Calculated properties

* BaHfV2O8 (P-3m1): DFT (PBEsol) (remark: without LO-TO splitting) top optical phonon 982 cm⁻¹
* Na2AgCoCl6 (P-3m1): DFT (PBEsol) (remark: without LO-TO splitting) top optical phonon 356 cm⁻¹
* Fe4CoAs4 (I4/m): MACE-MPA-0 (machine-learned potential) (remark: without LO-TO splitting) top optical phonon 226 cm⁻¹
* VMoSiC3 (P3m1): PET-OMat-S (machine-learned potential) (remark: without LO-TO splitting) top optical phonon 749 cm⁻¹